crystal & system & theory & remark & result \\
\hline
amorphous InZnO_x (In/Zn = 1/2) & Zn atom (bonded to 4 O at 1.91 to 2.07 Å), defect-free, quenched sample 4 & HSE06 on r²SCAN geometries & such values missed their lab check; a learned potential made the glass & QCC C_Q for Zn-67 -20.5 MHz \\
a-InGaZnO (In:Ga:Zn = 2:1:3) & Zn atom (bonded to 4 O; 2.57 Å from the defect) at an O vacancy (charge +2; the missing O was bonded to 2 In and 1 Zn; nearest metals Zn at 2.4 Å, Zn at 2.6 Å, In at 2.7 Å, In at 3.0 Å and In at 3.1 Å) & HSE06 on r²SCAN geometries & such values missed their lab check; a learned potential made the glass & QCC C_Q for Zn-67 17.7 MHz \\
a-InGaZnO (In:Ga:Zn = 1:3:6) & Zn atom (bonded to 3 O; to 4 O without the defect; 2.74 Å from the defect) at an O vacancy holding two H (charge +2; as one H on metal and a hydroxyl; the missing O was bonded to 4 Zn; nearest metals Zn at 1.8 Å, Zn at 2.1 Å, Zn at 2.7 Å, Zn at 2.9 Å and Ga at 3.5 Å) & r2SCAN meta-GGA & such values missed their lab check; a learned potential made the glass & QCC C_Q for Zn-67 50.7 MHz; EFG tensor asymmetry 0.68 \\
amorphous InZnO_x (In/Zn = 1/5) & Zn atom (neighbours O at 1.89, 1.90 and 1.91 Å; nearest metal Zn at 2.85 Å; 3.72 Å from the defect) at an O vacancy (charge +2; the missing O was bonded to 1 In and 3 Zn; nearest metals Zn at 1.7 Å, Zn at 1.9 Å, Zn at 2.5 Å, In at 2.7 Å and Zn at 3.3 Å) & HSE06 on r²SCAN geometries & such values missed their lab check; a learned potential made the glass; includes a lasting rearrangement of the glass & QCC C_Q for Zn-67 52.2 MHz; EFG tensor asymmetry 0.13 \\
amorphous Ga-Zn oxide (Ga:Zn = 1:5) & Zn atom (bonded to 4 O; 2.28 Å from the defect) at an O vacancy holding one H (charge +1; as H on metal; the missing O was bonded to 5 Zn; nearest metals Zn at 1.9 Å, Zn at 2.3 Å, Zn at 2.3 Å, Zn at 2.4 Å and Zn at 2.7 Å) & r2SCAN meta-GGA & such values missed their lab check; a learned potential made the glass & QCC C_Q for Zn-67 14.4 MHz; EFG tensor asymmetry 0.77 \\
a-InGaZnO (In:Ga:Zn = 2:1:2) & Zn atom (bonded to 3 O and 1 H; to 4 O without the defect; 1.71 Å from the defect) at an O vacancy with one H 2.3 Å away (charge -1; as H on metal; the missing O was bonded to 2 In and 1 Zn; the metals nearest to the vacant site are In at 1.6 Å, In at 1.8 Å, Zn at 2.3 Å, Zn at 2.8 Å and Zn at 3.3 Å) & r2SCAN meta-GGA & such values missed their lab check; a learned potential made the glass; metals trap two of the electrons, and in HSE06 such forms are almost never as stable as charge +1 & QCC C_Q for Zn-67 33.8 MHz; EFG tensor asymmetry 0.44 \\
amorphous Ga-Zn oxide (Ga:Zn = 1:2) & Zn atom (bonded to 4 O; 3.96 Å from the defect) at an O vacancy (charge +2; the missing O was bonded to 1 Ga and 3 Zn; nearest metals Zn at 2.5 Å, Zn at 2.7 Å, Zn at 2.8 Å, Zn at 2.9 Å and Ga at 3.0 Å) & HSE06 on r²SCAN geometries & such values missed their lab check; a learned potential made the glass; includes a lasting rearrangement of the glass & QCC C_Q for Zn-67 -19.2 MHz \\
amorphous Ga-Zn oxide (Ga:Zn = 1:1) & Zn atom (neighbours O at 1.93, 1.95, 1.95 and 2.06 Å; nearest metal Ga at 2.88 Å; 2.94 Å from the defect) at interstitial H (charge +1; as a hydroxyl; nearest metals Ga at 2.4 Å, Zn at 2.6 Å, Zn at 2.9 Å, Ga at 3.2 Å and Zn at 3.2 Å) & HSE06 on r²SCAN geometries & such values missed their lab check; a learned potential made the glass; includes a lasting rearrangement of the glass & QCC C_Q for Zn-67 14.8 MHz; EFG tensor asymmetry 0.78 \\
amorphous InZnO_x (In/Zn = 1/3) & Zn atom (bonded to 4 O; 3.73 Å from the defect) at an O vacancy holding two H (charge 0; as two H on metals; the missing O was bonded to 4 Zn; nearest metals Zn at 1.7 Å, Zn at 2.0 Å, Zn at 2.5 Å, Zn at 3.1 Å and Zn at 3.4 Å) & HSE06 on r²SCAN geometries & such values missed their lab check; a learned potential made the glass; includes a lasting rearrangement of the glass & QCC C_Q for Zn-67 -11.7 MHz \\
amorphous Ga-Zn oxide (Ga:Zn = 2:1) & Zn atom (neighbours O at 1.95, 1.97, 2.06 and 2.12 Å; nearest metal Ga at 2.84 Å; 3.94 Å from the defect) at an O vacancy (charge +2; the missing O was bonded to 3 Ga; nearest metals Ga at 2.5 Å, Ga at 3.3 Å, Zn at 3.3 Å, Zn at 3.4 Å and Ga at 3.5 Å) & r2SCAN meta-GGA & such values missed their lab check; a learned potential made the glass; includes a lasting rearrangement of the glass & QCC C_Q for Zn-67 -20.4 MHz; EFG tensor asymmetry 0.85 \\
a-InGaZnO (In:Ga:Zn = 2:3:1) & Zn atom (bonded to 4 O at 1.85 to 2.11 Å), defect-free, quenched sample 6 & r2SCAN meta-GGA & such values missed their lab check; a learned potential made the glass & QCC C_Q for Zn-67 32.3 MHz; EFG tensor asymmetry 0.56 \\
amorphous InZnO_x (In/Zn = 2/1) & Zn atom (bonded to 4 O at 1.91 to 1.98 Å), defect-free, quenched sample 6 & HSE06 on r²SCAN geometries & such values missed their lab check; a learned potential made the glass & QCC C_Q for Zn-67 22.5 MHz \\
a-InGaZnO (In:Ga:Zn = 1:1:4) & Zn atom (bonded to 4 O at 1.99 to 2.01 Å), defect-free, quenched sample 5 & r2SCAN meta-GGA & such values missed their lab check; a learned potential made the glass & QCC C_Q for Zn-67 -15.3 MHz; EFG tensor asymmetry 0.88 \\
a-InGaZnO$_4$ obtained at a quenching rate of 3 K ps⁻¹ & Zn atom (neighbours O at 1.99, 2.00 and 2.13 Å; H at 1.65 Å; nearest metal Zn at 2.64 Å; 1.65 Å from the defect) at an O vacancy holding one H (charge -1; as H on metal; the missing O was bonded to 2 Ga and 2 Zn; nearest metals Ga at 1.6 Å, Zn at 1.7 Å, Zn at 2.0 Å, Ga at 2.5 Å and Zn at 3.4 Å) & HSE06 on r²SCAN geometries & such values missed their lab check; a learned potential made the glass; it may ionize in a larger cell; metals trap two of the electrons, and in HSE06 such forms are almost never as stable as charge +1 & QCC C_Q for Zn-67 15.1 MHz; EFG tensor asymmetry 0.56 \\
a-InGaZnO (In:Ga:Zn = 1:1:2) & Zn atom (with a share of the trapped electrons; neighbours O at 1.90, 2.02 and 2.09 Å; nearest metal Ga at 2.46 Å; 1.81 Å from the defect) at an O vacancy with one H 2.1 Å away (charge -1; as H on metal; the missing O was bonded to 1 Ga and 3 Zn; the metals nearest to the vacant site are Ga at 1.5 Å, Zn at 1.7 Å, Zn at 1.8 Å, Zn at 2.0 Å and Zn at 3.3 Å) & HSE06 on r²SCAN geometries & such values missed their lab check; a learned potential made the glass; it may ionize in a larger cell; metals trap two of the electrons, and in HSE06 such forms are almost never as stable as charge +1; the sign means little, as η is near 1 & QCC C_Q for Zn-67 -21.9 MHz; EFG tensor asymmetry 0.92 \\
amorphous In-Ga-Zn oxide (In:Ga:Zn = 3:2:1) & Zn atom (bonded to 5 O; to 4 O without the defect; 3.38 Å from the defect) at an O vacancy holding one H (charge -1; as H on metal; the missing O was bonded to 1 In, 2 Ga and 1 Zn; nearest metals Ga at 1.8 Å, Ga at 2.2 Å, In at 2.5 Å, Ga at 3.0 Å and Zn at 3.2 Å) & r2SCAN meta-GGA & such values missed their lab check; a learned potential made the glass; it may ionize in a larger cell; metals trap two of the electrons, and in HSE06 such forms are almost never as stable as charge +1; includes a lasting rearrangement of the glass; the sign means little, as η is near 1 & QCC C_Q for Zn-67 20.2 MHz; EFG tensor asymmetry 0.98 \\
amorphous In-Ga-Zn oxide (In:Ga:Zn = 1:2:1) & Zn atom (bonded to 4 O; 2.75 Å from the defect) at an O vacancy holding one H (charge +1; as H on metal; the missing O was bonded to 1 In and 2 Ga; nearest metals Ga at 1.8 Å, In at 2.3 Å, Zn at 2.8 Å, Zn at 2.8 Å and Zn at 3.1 Å) & r2SCAN meta-GGA & such values missed their lab check; a learned potential made the glass & QCC C_Q for Zn-67 12.6 MHz; EFG tensor asymmetry 0.74 \\
a-InGaZnO (In:Ga:Zn = 1:4:1) & Zn atom (bonded to 4 O; 3.25 Å from the defect) at interstitial H (charge -1; as a hydroxyl; nearest metals Ga at 2.4 Å, Ga at 2.5 Å, Ga at 2.6 Å, Ga at 3.0 Å and In at 3.1 Å) & LAK on r²SCAN geometries & such values missed their lab check; a learned potential made the glass; metals trap two of the electrons, and in HSE06 such forms are almost never as stable as charge +1 & QCC C_Q for Zn-67 -17.5 MHz \\
a-InGaZnO (In:Ga:Zn = 5:1:6) & Zn atom (bonded to 4 O; 3.17 Å from the defect) at interstitial H (charge -1; as H on metal; nearest metals In at 1.9 Å, In at 2.1 Å, Zn at 2.7 Å, Zn at 2.9 Å and In at 3.1 Å) & r2SCAN meta-GGA & such values missed their lab check; a learned potential made the glass; usually not the lowest form at this charge & QCC C_Q for Zn-67 19.1 MHz; EFG tensor asymmetry 0.67 \\